Simulation summary

## lone zinc adatom on monolayer WSe2
r2SCAN+rVV10 results
shortest adatom–Se bond length at the global-minimum site: 3.47 Å
adsorption height at the most stable site, measured from the clean surface's topmost atom: 2.91 Å
net Bader charge at the lowest-energy adsorption site: 0.05 e
abs(μ_spin) on the adatom (Hirshfeld, lowest site): 0.00 Bohr magnetons